First-principles data

HfZr3Ti2N6 (#8), neutral N_i, 36-atom supercell by GGA-PBEsol -> density of states within about 0.4 eV of the Fermi level 0.346 states/eV per atom
MoSiC2 (#156) by revPBE -> density of states within about 0.4 eV of the Fermi level 0.393 states/eV per atom